* RhCu2Al4 (Cmmm), +2% biaxial strain in the (001) plane: PET-OMat-S (machine-learned potential) E_strain 8.447 meV per atom, direction-averaged in-plane stress σip (positive for tension) 4.486 GPa